First-principles data

With ωB97M-V/SMD//B3LYP-D4, we obtain for the third transition state in the aqueous cleavage of the Sb-O bond of Sb(OH)2-OSb(OH)2 (a cluster model of the native oxide of a III-V compound of Sb) by F⁻ (3 further explicit waters, etchant at 1 mol/L, associative path; at this point: H transfer) a Wiberg bond index (WBI) for the Sb-O bond to the departing group of 0.19, a net atomic charge of the antimony centre from intrinsic atomic orbitals of 1.57 e and a charge of the departing O atom in the intrinsic atomic orbital basis of -0.88 e.
Calculations on the second intermediate in the aqueous cleavage of the Sb-O bond of Sb(OH)2-OSb(OH)2 (a cluster model of the native oxide of a III-V compound of Sb) by HCl (3 further explicit waters, etchant at 1 mol/L, its parts already together, associative path; at this point: adduct) with ωB97M-V/SMD//B3LYP-D4 yield a Wiberg bond index (WBI) for the Sb-O bond to the departing group of 0.31, a net atomic charge of the antimony centre from intrinsic atomic orbitals of 1.52 e, a charge of the departing O atom in the intrinsic atomic orbital basis of -0.86 e and a Wiberg index of the Sb–Cl bond just formed of 0.54.